First-principles data

We ran DFT-r2SCAN on CaMgSe2 (space group R-3m) and found that its volume is 23.2 Å³/atom.
We ran DFT-HSE06 on tetragonal ordered Hf₀.₅Zr₀.₅O₂ (space group P4̄2₁m) and found that its calculated band gap is 5.44 eV.
When orthorhombic Fe₃PtB₂ (space group Fmm2) is calculated with PBEsol+DMFT, the calculated band gap is 0.00 eV.
When CuAgBi2O4 (space group C2/m) is calculated with r2SCAN+rVV10, the calculated band gap is 1.24 eV.
We ran DFT-PBEsol on tetragonal RbMg₄Sb₃ (space group P4/mmm) and found that its calculated smallest direct gap is 0.988 eV.
In the lab, MgCO3 (R-3c) at ambient pressure shows a bulk modulus of 117 GPa. When calcite-type MgCO₃ (at 5 gigapascals) is calculated with PET-OMAD-S (machine-learned potential), the bulk modulus is 136 GPa.
When tetragonal ordered CsAl₀.₅Ga₀.₅F₄ (space group I4/mmm) is calculated with r2SCAN+D4, the formation energy is -3.35 eV/atom.
We ran DFT-PBEsol on orthorhombic ZrPb₃O₈ (space group C222) and found that its shear modulus (Hill average) is 23.92 GPa, its Young's modulus (Hill average) is 67.46 GPa, its highest zone-centre vibration of the computed cell is 676.7 cm⁻¹, its Poisson's ratio (Hill average) is 0.410, its longitudinal speed of sound in a polycrystal is 4.599 km/s and its transverse speed of sound in a polycrystal is 1.795 km/s.
We ran DFT-r2SCAN on Sc2Au3Ag (space group P4mm) (remark: without LO-TO splitting) and found that its highest zone-center phonon is 231 cm-1.
When tetragonal HfWGe₂Si₂ (space group P4mm) is calculated with PET-OMAD-S (machine-learned potential), the shear modulus (Hill average) is 104.7 GPa, the Young's modulus (Hill average) is 257.5 GPa, the elastic constant C11 is 243.6 GPa, the elastic constant C12 is 125.9 GPa, the elastic constant C13 is 95.01 GPa and the elastic constant C33 is 308.9 GPa.
When monoclinic NbWTe₄ (space group Cm) is calculated with DFT-HSE06, the calculated band gap is 0.00 eV.
We ran PET-OMat-S (machine-learned potential) on SrPdZn3 (space group I4mm) and found that its elastic constant C44 is 22.01 GPa, its Poisson's ratio (Hill average) is 0.370, its longitudinal speed of sound in a polycrystal is 3.449 km/s, its transverse speed of sound in a polycrystal is 1.568 km/s and its elastic Debye temperature is 191.4 K.